Calculated properties

K4NiPdS4 in No. 12 by MACE-MPA-0+D3(BJ) (machine-learned potential) -> average volume per atom 22.9 Å3/atom
ZrCu4Cd in No. 216 by LDA -> near-Fermi-level density of states (DOS, window half-width ≈ 0.2 eV) 0.211 states/eV per atom
Fe2Ru4InGa in No. 123 by PBEsol -> net magnetization 0.79 Bohr magnetons per atom
FeCdSi5 in No. 40 by r²SCAN -> enthalpy of formation 0.32 eV/atom
ScCuF6 in No. 166 by r²SCAN -> lowest zone-center optical phonon frequency (negative if imaginary) -210.7 cm^-1
C5H12N2S in No. 14, under 2 GPa by r2SCAN+D3(BJ) (remark: doubtful: two programs disagree under rVV10) -> lattice parameter a 8.658 angstrom, ΔV/V -11.63 %
Ti2TaV3C4 in No. 164, under 8 GPa by r²SCAN -> ΔV/V -3.781 %
Na2VS2F in C2/m, at 4 GPa by PBEsol -> longest center-to-vertex distance in the F coordination polyhedron 2.296 angstrom, ΔV/V -6.986 %